DFT results

Compound, Symmetry, Method, Remark, Result
RbYTe2, R3m, PET-OMat-S (machine-learned potential), without LO-TO splitting, top optical phonon 173 cm⁻¹
GeSi3O8, P2/m, rigid-ion Morse (force field), -, volume 9 Å³ per atom